DFT results

At the r2SCAN level, trigonal PtAu2 (space group P-3m1, trigonal) shows a reflectance (450 nm) of 57 %, a reflectance (550 nm) of 63 %, a reflectance (633 nm) of 67 % and a reflectance (650 nm) of 68 %. According to r2SCAN, tetragonal Sc3CoNi2 (space group P4/mmm, tetragonal) has an elastic constant (C11) of 190 GPa, an elastic constant (C12) of 79.0 GPa, an elastic constant (C13) of 66.9 GPa, an elastic constant (C33) of 190 GPa, an elastic constant (C44) of 53.8 GPa and an elastic constant (C66) of 59.4 GPa. According to r2SCAN+rVV10, monoclinic CsNpTe2Cl (space group P21/m, monoclinic) has an electron mass (along b) of 3.3 m_e and an electron mass (at 3° from c) of 36 m_e. At the r2SCAN level, ScMgTl2 (space group P4/mmm) shows a nearest neighbours (Mg–Tl) of 3.15 Å and a nearest neighbours (Sc–Tl) of 3.15 Å. At the r2SCAN level, orthorhombic NiCrTiS4 (space group Imma, orthorhombic) shows a plasma frequency of 0.99 eV, a rms Fermi velocity of 2.47 ×10⁵ m/s, a resistivity times mean free path of 129 ×10⁻¹⁶ Ω m², a lowest plasma frequency of 0.82 eV, a highest plasma frequency of 1.15 eV and a resistivity times mean free path along best axis of 96.3 ×10⁻¹⁶ Ω m². At the r2SCAN+U level, α-manganese(II) molybdate (space group C2/m, monoclinic) shows a largest spin moment within a sphere of 4.16 μB. At the r2SCAN level, tetragonal MgRh3 (space group I4/mmm, tetragonal) shows a unscreened plasma energy of free electrons of 4.63 eV, a least unscreened plasma energy over polarisations of 3.80 eV, a lowest plasmon of 8.34 eV, a plasmonic quality −ε1/ε2 at 633 nm of 0.42, a sunlight absorbed by an opaque piece of 30 % and a daylight through a 10 nm film of 14 %. At the r2SCAN+rVV10 level, monoclinic C9H7Br2NO2 (space group Cc, monoclinic) shows a field gradient Vzz (N) of -7.53 ×10²¹ V/m², a field gradient's asymmetry (N) of 0.07, a quadrupole coupling size (N) of 3.72 MHz and a highest NQR line (N) of 2.85 MHz.